When Y₂Au₂MgSn (No. 156) is calculated with PBE, the DOS within ~0.2 eV of E_F is 0.779 states/eV per atom. We ran PBE+D3 on zinc-blende gallium bismide and found that its DOS within ~0.2 eV of E_F is 0.106 states/eV per atom, its Voigt–Reuss–Hill shear modulus is 21.28 GPa, its Young's modulus (Voigt–Reuss–Hill average) is 54.36 GPa, its single-crystal elastic constant C11 is 59.39 GPa, its single-crystal elastic constant C12 is 31.39 GPa and its single-crystal elastic constant C44 is 28.17 GPa.